MoCo<sub>4</sub>Ni<sub>3</sub> intermetallic (P-4m2) by SCAN → total magnetic moment per atom 0.84 Bohr magnetons per atom
Cr<sub>2</sub>WMoN<sub>4</sub> (chromium tungsten molybdenum nitride) (Pmm2), +1.5% biaxial strain in the (001) plane, other dimensions held by PBEsol → near-Fermi-level density of states (DOS, window half-width ≈ 0.2 eV) 0.596 states/eV per atom, spin polarisation of the electronic states near the Fermi level 17.50 %, maximum atom-resolved spin moment 1.327 μB, ΔE vs. the undeformed cell 9.969 meV atom⁻¹, average of the two in-plane principal stresses (tension taken as positive) 11.64 GPa